Simulation summary

[LAK on r2SCAN geometries] a-InGaZnO4 obtained at a quenching rate of 3 K ps⁻¹, O atom (neighbours Ga at 1.87 Å (which has 4 O), Zn at 2.13 Å (4 O), In at 2.27 Å (5 O), In at 2.53 Å (4 O); 1.94 Å from the defect) at an O vacancy (charge +1; the missing O was bonded to 2 In and 1 Zn; nearest metals In at 2.0 Å, In at 2.1 Å, Zn at 2.1 Å, Ga at 2.9 Å and Zn at 3.4 Å) (remark: not checked against measurements; a learned potential made the glass; this form is never the stable one in HSE06): ¹⁷O isotropic hyperfine coupling constant = -75.5 MHz, ¹⁷O hyperfine coupling Axx (smallest-magnitude principal value) = -69.1 MHz, intermediate-magnitude ¹⁷O A-tensor principal component = -69.3 MHz, oxygen-17 principal hyperfine parameter A of largest magnitude = -88.0 MHz
[CCSD(T)//PBE0-D3(BJ)] the gas-phase reaction ReO3Me + HF → ReO3F + CH4 (remark: not checked against measurements): reaction enthalpy ΔHr at T = 298 K = -54.4 kJ mol⁻¹
[harmonic transition-state theory on rev-vdW-DF2] reaction Ru(chd)(CO)3* → Ru(chd)(CO)2* + CO* on Ru(10-15), chd: 1,3-cyclohexadiene (remark: this method missed its lab check on barriers; it probably has a faster way to split): log10 k_fwd (s⁻¹) at 200 °C = 12.4, log10 k_fwd (s⁻¹) at 300 °C = 12.5, log10 k_fwd (s⁻¹) at 400 °C = 12.6, log₁₀(k_−1/s⁻¹), reverse step, per site with θ = 1 for each reacting adsorbate, T = 300 °C = -4.2, common logarithm of the reaction probability per molecule striking the surface from the gas at 300 °C = 0.0
[HSE06//r2SCAN+rVV10] rearranged form of amorphous Si3N4 with F and NH, after replacing 5.2 N per nm² by 3 F each, surface unit cell of 1.16 nm² (remark: a rebuilt layer, which a real surface needn't reach; one patch of a glass that a learned potential made): valence band maximum of the slab's upper half relative to vacuum = -8.73 eV, CBM of the slab's upper half vs. vacuum = -2.61 eV
[r2SCAN on r2SCAN+rVV10 geometries] amorphous SiO2 (densified), one Kr atom, lowest-energy solute site in one amorphous cell, centred 2.42 Å from the nearest atom of the solute-free host, minimum solute–host separation r(Kr–O) = 2.82 Å (remark: not checked against measurements; the glass is a bond-switching model): dissolution energy (referenced to the free gas, negative if favorable) = 0.88 eV
[rev-vdW-DF2] SiClI2 adsorbed on Co/Si-terminated CoSi2(110) (remark: some starts fell apart, so it may be short-lived): total net Bader charge summed over the adsorbate atoms = -0.10 e, adsorption-induced work function change at a coverage of one adsorbate per 1.21 nm² = -0.01 eV, highest-frequency harmonic mode of the adsorbate = 511 cm^-1
[r2SCAN molecular dynamics] dimerized Si(100) (2×1) precovered with one H per dimer atom and loaded with an additional 0.8 HCl per nm², recoil ejection of Cl from the surface, 5.014 eV primary knock-on atom Cl in the topmost position, 1 Cl–Si bond to the slab, directed along the normal toward vacuum, 1.18 nm² cell, 0 K, one simulation: restoring force F acting on the recoiling Cl atom at 10.17 fs = 2.49 eV/Å, restoring force F acting on the recoiling Cl atom at 22.44 fs = 2.25 eV/Å, restoring force F acting on the recoiling Cl atom at 35.64 fs = 1.82 eV/Å, restoring force F acting on the recoiling Cl atom at 53.24 fs = 1.13 eV/Å, restoring force F acting on the recoiling Cl atom at 77.44 fs = 0.46 eV/Å
[PBEsol ΔSCF on r2SCAN+rVV10 geometries] bare (010)-oriented β-Ga2O3 surface, C atom (in C2H6N; bonded to 3 H and N; one of 2 alike) of the adsorbed product of the step SiMe3(NMe2) → SiMe3* + NMe2*, adsorbed at an areal density of 0.73/nm² (remark: not checked against measurements; the surface is metastable, as it has a lower form; the product may have lower forms): XPS chemical shift of C 1s with respect to C bonded to 3 H and one N in gaseous (dimethylamino)trimethylsilane = -0.09 eV
[transition-state theory on optB88-vdW//r2SCAN+rVV10] bare Mo(110) surface, reaction Mo(CO)6 → Mo(CO)5* + CO* at a full inhibitor layer of butylphosphonic acid (bound by BuPO3H2 → PC4H10O3* + ½ H2; 5.9 per nm²), supercell area 1.54 nm², p_gas = 10 Pa (remark: not checked against measurements; a surface atom is drawn up, over an unknown barrier; from a constrained structure, not a true saddle; its electronic state is in doubt; the final products' energy is unknown; the inhibitors move aside, over an unknown barrier; with estimated vibrations): log10 of the net rate per site in s⁻¹ at 150 °C, ignoring competing reactions = -86.4, log10 of the net rate per site in s⁻¹ at 250 °C, ignoring competing reactions = -70.6, log10 of the net rate per site in s⁻¹ at 350 °C, ignoring competing reactions = -59.8
[r2SCAN meta-GGA] additional H atom in a-TiSi, in one cell, at the highest saddle of the easiest endless path, with nearby atoms Si 1.70, Ti 1.80, Ti 1.84 Å away, without zero-point energy (remark: not checked against measurements; for H in metallic glasses such barriers are mostly above the measured ones; a learned potential made the glass): Ea,perm (per atom, vs. H2 gas) = 0.65 eV, Ea for diffusion = 1.11 eV
[scalar-relativistic r2SCAN] single gas-phase pair of neutral B and Pb atoms, zero of energy at infinitely separated atoms, lowest electronic state obtained (remark: not checked against measurements; lacks spin-orbit coupling, which matters here): E_int at R = 1.4 Å = 8.742 eV, E_int at R = 1.5 Å = 4.782 eV, E_int at R = 1.6 Å = 2.145 eV, E_int at R = 1.8 Å = -0.811 eV, E_int at R = 2 Å = -2.306 eV
[r2SCAN+rVV10] 4H-SiC(000-1):H, reaction NH3(g) + H* → NH2* + H2(g) (exchange with a surface group; the two bonds swap partners) at a surface C atom, surface cell area 0.98 nm² (remark: not checked against measurements): E_ads before reaction (negative = bound) = -0.13 eV, reaction energy ΔE, separated reactants → separated products = 1.24 eV, pre-desorption reaction energy, from separated reactants to adsorbed products = 1.20 eV, energy needed to release the adsorbed product into the gas phase = 0.04 eV